At the transition-state theory on HSE06-D3(BJ)//r²SCAN+rVV10 (no better than guessing on published processes) level, the initial uptake of tetrakis(dimethylamido)hafnium after the inhibitor trimethoxy(propyl)silane (100 Pa; a layer with a one-molecule gap in each cell wherever it stays) on amorphous WO3 with 4.1 OH per nm² (a model of tungsten's native oxide) versus amorphous HfO2 with 6.7 OH per nm² (precursor at 10 Pa) (remark: r2SCAN+rVV10 missed its lab check on sticking probabilities; first steps on ideal surfaces, not a film's selectivity; one patch of a glass that a learned potential made; the limits are for a further step that takes 1 s or no time; this approach missed its lab check on selectivity; uptake on oxidised W is rough) shows a lower limit of log10 of the uptake rate on oxidised W over that on HfO2 at 150 °C of 4.7 and an upper limit of log10 of the uptake rate on oxidised W over that on HfO2 at 150 °C of 11.3.